Simulation summary

With r2SCAN ΔSCF on r2SCAN+rVV10 geometries, we obtain for a C atom (bonded to 2 H and 2 C; one of 2 alike) of intact adsorbed Mg(EtCp)2 on α-cristobalite SiO2(101) with 4.9 single silanols per nm² (coverage 0.61 per nm²) (remark: its lab check passed, but had no case like this) a C 1s BE (vs. E_vac of the adsorbate-free surface, one-point calibration to experiment) of 289.64 eV.
With HSE06 ΔSCF on r2SCAN+rVV10 geometries, we obtain for a C atom (bonded to 3 H and C; one of 3 alike) of intact adsorbed NEt3 on amorphous HfO2 with a surface OH density of 6.7 nm⁻² (coverage 0.84 per nm²) (remark: its lab check passed, but had no case like this; one small patch, and a learned potential made the glass) a C 1s BE (vs. E_vac of the adsorbate-free surface, one-point calibration to experiment) of 289.65 eV.
With PBEsol ΔSCF on r2SCAN+rVV10 geometries, we obtain for a C atom (bonded to 3 H and Si; C-Si 1.86 Å; one of 4 alike) of intact adsorbed SiMe3(NHSiMe3) on O(2×2)/Ru(0001) surface with hcp-site O at 1/4 ML coverage (coverage 0.99 per nm²) (remark: its lab check passed, but had no case like this; the hole is probably overscreened in this small cell) a C 1s core-level binding energy relative to EF (calibrated against one experimental peak) of 284.09 eV.
With r2SCAN ΔSCF on r2SCAN+rVV10 geometries, we obtain for a C atom (in C3H7O; bonded to H, O and 2 C) of reacted acetone (turned into C3H7O (with H from the slab, on Si)) on Si(100)-(2×1), with one H on each dimer atom (coverage 0.85 per nm²) (remark: other products may be lower) a C 1s BE (vs. E_vac of the adsorbate-free surface, one-point calibration to experiment) of 290.95 eV.
With r2SCAN ΔSCF on r2SCAN+rVV10 geometries, we obtain for a C atom (bonded to H and 2 C, and to Mo of the surface) of intact adsorbed CoCp2 on bare Mo(110) surface (coverage 0.89 per nm²) (remark: its lab check passed, but had no case like this; partly dissociated, with a bond stretched by over 18%) a C 1s core-level binding energy relative to EF (calibrated against one experimental peak) of 283.72 eV.